DFT results

compound, space group, method, highest Gamma-point phonon wavenumber of the calculated cell [cm^-1]
BaSrO₄, Cmmm, r2SCAN meta-GGA, 928.6